First-principles data

crystal	symmetry	case	lab value	functional	remark	static relative permittivity
Ba₆ZrSe₈	Fm3̄m	-	-	r2SCAN meta-GGA	-	13
Mg2AlNbO6	R3	-	-	DFT (PBEsol)	-	19
CdIn2S4	I-42m	+3% shear strain between [001] and [100]	unstrained CdIn2S4 (Fd-3m): static permittivity = 17	DFT (PBEsol)	doubtful	10
BSiAsN4	R3	-	-	DFT (PBEsol)	-	8
strontium aluminum niobate	I4/m	-1.2% uniaxial strain along [110]	unstrained SrAl0.5Nb0.5O3 (alloy, Fm-3m): static permittivity = 31 (ceramic, microwave frequency, sintered at 1600 C for 24 h)	r2SCAN meta-GGA	doubtful	25
Li6SbO5I	F-43m	on the lattice of Li6PO5I	-	r2SCAN meta-GGA	-	8
cubic CaSiO3 perovskite	Pm-3m	-	CaSiO3 (pseudo-wollastonite (α)): static permittivity = 6.82 (ceramic, microwave frequency)	r²SCAN+D3(BJ)	-	19
Rb₂PdS₂	Immm	+1% uniaxial strain along [100]	-	r2SCAN meta-GGA	-	9
K₃AuSeS	R3c	-	-	DFT (PBEsol)	-	7
Rb₂NaLiTe₂	P4̄m2	-	-	DFT (PBEsol)	-	9
anticotunnite lithium oxide	-	+1.2% biaxial strain in the (001) plane	unstrained Li2O (Fm-3m): static permittivity = 8.8 (polycrystal, 298 K)	DFT (PBEsol)	-	16
rock-salt barium oxide	-	+1.2% biaxial strain in the (001) plane	unstrained BaO (rocksalt, Fm-3m): static permittivity = 34	DFT-LDA	-	113
CaSnS₃	Pnma	-	-	r2SCAN meta-GGA	doubtful	29
CaLa₂ZrO₆	R3	on the lattice of SrLa2ZrO6	-	DFT (PBEsol)	-	23
NaYIn₂Cl₆	R3	-	-	DFT (PBEsol)	-	15
Ca₂Ge₃O₈	C2/m	-	-	r2SCAN meta-GGA	-	10